First-principles data

crystal; space group; case; method; theoretical band gap [eV]; lab value
PbVO2(SeO3)F; Pbca; on the r2SCAN structure; mBJ; 3.0; PbVO2(SeO3)F (orthorhombic): band gap = 2.69 eV